We ran DFT-PBE on Cs6Cu2F9 (cesium copper fluoride) [Cm, #8] and found that its volume is 26.0 Å³ per atom.
When SnBr2 [P4322] is calculated with hybrid DFT (HSE06), the theoretical least direct gap is 1.73 eV. Experimentally, SnBr2 (Pnma) has a band gap of 3.4 eV.
We ran hybrid DFT (HSE06) on Sn3Ge2Br8 [P-3m1, #164] and found that its theoretical band gap is 0.44 eV.
We ran DD-RSH-CAM with spin-orbit coupling on Na4HgSb2 [R-3m] and found that its theoretical band gap is 1.43 eV.
When MgZn2MnO4 [P3m1] is calculated with r2SCAN+U+rVV10, the formation energy is -2.06 eV per atom.
We ran r2SCAN+rVV10 on intermetallic CsPd2Hg3 [P6/mmm, #191] and found that its volume is 25.1 Å³ per atom.
We ran DFT-PBE on tetragonal Pt2MnGa and found that its largest atomic moment is 3.71 μB, its magnetisation is 0.81 T, its size of the spin polarisation at Fermi level is 3 % and its lead of parallel spins over the best other order is 53 meV per magnetic atom.
When TiP2Se3S3 [P-1] is calculated with DFT (r2SCAN), the volume is 25.3 Å³ per atom.
We ran r2SCAN+rVV10 on Tl2CdSnS4 (thallium cadmium tin sulfide) [I-42m, #121] and found that its volume is 25.3 Å³ per atom.
When BaSmBi [I4/mmm] is calculated with DFT (r2SCAN) (remark: 4f moments left out), the largest atomic moment is 0.38 μB, the magnetisation is 0.08 T, the size of the spin polarisation at Fermi level is 55 % and the lead of parallel spins over the best other order is 4 meV per magnetic atom.
We ran hybrid DFT (HSE06) on InAlS2 (indium aluminum sulfide) [I4/mcm, #140] and found that its theoretical least direct gap is 0.39 eV.
We ran r2SCANh on HfSnO4 (hafnium tin oxide) [I41/a, #88] and found that its theoretical band gap is 4.80 eV.